{"formula": "ordered InSe₀.₅S₀.₅", "sg": "R3m", "xc": "rev-vdW-DF2", "computed energy band gap [eV]": 0.36}
{"formula": "RbKSe₅", "sg": "Cm", "xc": "r2SCANh", "computed energy band gap [eV]": 1.38}
{"formula": "AuCd2SnBi", "sg": "P3m1", "xc": "r2SCAN+rVV10", "computed energy band gap [eV]": 0.00}
{"formula": "PbCd₃SeTe₃", "sg": "Pmm2", "case": "+0.5% (001) biaxial strain", "xc": "HSE06 hybrid DFT", "computed energy band gap [eV]": 1.70}
{"formula": "Mg₂Hf₇O₁₆", "sg": "R-3", "xc": "SOGGA", "computed energy band gap [eV]": 3.53}
{"formula": "FeAg3F7", "sg": "Cmmm", "case": "+1.8% shear strain between [100] and [001]", "xc": "WC", "computed energy band gap [eV]": 0.00}
{"formula": "BaMoSe₃", "sg": "P6₃/mmc", "xc": "HSE12s", "computed energy band gap [eV]": 0.00}
{"formula": "ScAgHfSe₄", "sg": "Imma", "xc": "HSE06 hybrid DFT", "computed energy band gap [eV]": 1.12}
{"formula": "Pb3ZrNb2O9", "sg": "Cm", "xc": "r2SCAN meta-GGA", "computed energy band gap [eV]": 0.00}
{"formula": "SbAl₄PAs₄", "sg": "Imm2", "case": "under 4 GPa pressure", "xc": "HSE06 hybrid DFT", "computed energy band gap [eV]": 0.00}
{"formula": "KNa2P", "sg": "Pmmn", "xc": "SCAN+rVV10", "computed energy band gap [eV]": 0.71}
{"formula": "Ca₂Sn₂SeS₃", "sg": "I4/mmm", "xc": "rSCAN", "computed energy band gap [eV]": 0.00}
{"formula": "MAX-phase Zr₂InN", "case": "+2.25% shear deformation between [0001] and [1-100]", "xc": "HSE06 hybrid DFT", "computed energy band gap [eV]": 0.00}
{"formula": "RuBi₄Br₂", "sg": "I4/m", "xc": "HSE06+D3(BJ)", "remark": "doubtful: the cell's symmetry or starting geometry may have kept it from a lower structure", "computed energy band gap [eV]": 1.19}
{"formula": "AlHBrI", "sg": "P-3m1", "xc": "r2SCAN+D3(BJ)", "remark": "doubtful: the gap is so narrow that the bands may be crossed or inverted", "computed energy band gap [eV]": 0.14}
{"formula": "MoWB", "sg": "P4/mbm", "xc": "PBEsol+SOC", "computed energy band gap [eV]": 0.00}
{"formula": "GdNiPb₂", "sg": "P4/nmm", "case": "in the GdNiSb₂ lattice", "xc": "EV93", "computed energy band gap [eV]": 0.00}
{"formula": "MnCu₄Hg₅", "sg": "P4/mmm", "case": "+1.2% (001) biaxial strain", "xc": "GGA-PBEsol", "computed energy band gap [eV]": 0.00}
{"formula": "CsSbN₂", "sg": "Fd-3m", "xc": "GW (G₀W₀@HSE06)", "computed energy band gap [eV]": 1.96}
{"formula": "Cu6AgAuZn4", "sg": "I4/mmm", "xc": "GGA-PBEsol", "computed energy band gap [eV]": 0.00}
{"formula": "PbNiO₃", "sg": "Pm-3m", "xc": "PBEsol+DMFT", "computed energy band gap [eV]": 0.00}
{"formula": "TiVGe₄", "sg": "F222", "case": "+2.4% (001) biaxial strain", "xc": "optB88-vdW", "computed energy band gap [eV]": 0.00}
{"formula": "TiBrI2", "sg": "Ama2", "case": "+1% uniaxial strain along [010]", "xc": "vdW-DF-cx", "computed energy band gap [eV]": 0.00}
{"formula": "Cr₂ZrTi₂CO₄", "sg": "Imm2", "xc": "PBEsol+DMFT", "computed energy band gap [eV]": 0.00}